Calculated properties

compound, space group, system, functional, result
FeTlCl3, No. 65, -, "r2SCAN+U+rVV10 fit to orders, mean field", mean-field T_N from exchange constants fitted to magnetic orderings 251 K
rutile CoF2, -, -, "r2SCAN+rVV10 fit to orders, mean field", mean-field T_N from exchange constants fitted to magnetic orderings 48 K
FeMn2Cl6, No. 58, transition: Néel, r2SCAN+U+rVV10 fit to orders, mean-field T_N from exchange constants fitted to magnetic orderings 138 K; Weiss constant from a fit to ordered spin states -138 K; magnon band width W_mag (fit to spin configurations) 18 meV; magnon velocity from energy mapping 6.4 km/s
Li2MnSe2, Fdd2, transition: Néel, r2SCAN+rVV10 fit to orders, mean-field T_N from exchange constants fitted to magnetic orderings 363 K; Weiss constant from a fit to ordered spin states -385 K; magnon band width W_mag (fit to spin configurations) 38 meV; magnon velocity from energy mapping 15.9 km/s
VCaHO2, No. 123, -, "r2SCAN fit to orders, mean field", mean-field T_N from exchange constants fitted to magnetic orderings 668 K
CrAuS2, No. 194, transition: Néel, r2SCAN fit to orders, mean-field T_N from exchange constants fitted to magnetic orderings 141 K; Weiss constant from a fit to ordered spin states 79 K; magnon band width W_mag (fit to spin configurations) 39 meV; magnon velocity from energy mapping 5.8 km/s
Ni2La2Sr2O7, No. 12, transition: Néel, "r2SCAN+U fit to orders, mean field", mean-field T_N from exchange constants fitted to magnetic orderings 443 K
MnCaO3, No. 167, transition: Néel, r2SCAN+U fit to orders, mean-field T_N from exchange constants fitted to magnetic orderings 111 K; Weiss constant from a fit to ordered spin states -158 K; magnon band width W_mag (fit to spin configurations) 22 meV; magnon velocity from energy mapping 7.2 km/s
K4ScCr2F12, Fdd2, transition: Néel, r2SCAN+U fit to orders, mean-field T_N from exchange constants fitted to magnetic orderings 115 K; Weiss constant from a fit to ordered spin states 60 K; magnon band width W_mag (fit to spin configurations) 30 meV; magnon velocity from energy mapping 3.1 km/s
FeGe2S5, No. 20, transition: Néel, r2SCAN fit to orders, mean-field T_N from exchange constants fitted to magnetic orderings 725 K; Weiss constant from a fit to ordered spin states -827 K; magnon band width W_mag (fit to spin configurations) 99 meV; magnon velocity from energy mapping 36.3 km/s
CrTlCl3, No. 20, transition: Néel, r2SCAN+U fit to orders, mean-field T_N from exchange constants fitted to magnetic orderings 253 K; Weiss constant from a fit to ordered spin states 193 K; magnon band width W_mag (fit to spin configurations) 66 meV; magnon velocity from energy mapping 4.9 km/s
AlRuO4, I41md, transition: Néel, "r2SCAN fit to orders, mean field", mean-field T_N from exchange constants fitted to magnetic orderings 449 K
CoKO2, No. 122, -, "r2SCAN+U+rVV10 fit to orders, mean field", mean-field T_N from exchange constants fitted to magnetic orderings 1151 K
RbNaMn2P2, P4/nmm, transition: Néel, "r2SCAN fit to orders, mean field", mean-field T_N from exchange constants fitted to magnetic orderings 1613 K
MnB2O4, C2/c, transition: Néel, r2SCAN+U fit to orders, mean-field T_N from exchange constants fitted to magnetic orderings 105 K; Weiss constant from a fit to ordered spin states -120 K; magnon band width W_mag (fit to spin configurations) 11 meV; magnon velocity from energy mapping 3.4 km/s
KMn4AsSe3, Amm2, transition: Néel, "r2SCAN+rVV10 fit to orders, mean field", mean-field T_N from exchange constants fitted to magnetic orderings 1585 K